Simulation summary

CsBiCdTe<sub>3</sub> (cesium bismuth cadmium telluride) (Cmcm, no. 63)
functional: HSE06
calculated bandgap energy: 1.31 eV

ternary skutterudite Ge<sub>3</sub>Ir<sub>2</sub>S<sub>3</sub> (R-3, no. 148)
functional: HSE06
calculated bandgap energy: 1.59 eV